[PW91] Ga2Al4AsP2Sb3 in Pm, no. 6 (remark: doubtful: it includes the strain energy of another functional's geometry): ΔH_mix relative to Ga2Al4As3Sb3 (Pm) and Ga2Al4P3Sb3 (Pm) = 2.372 meV atom⁻¹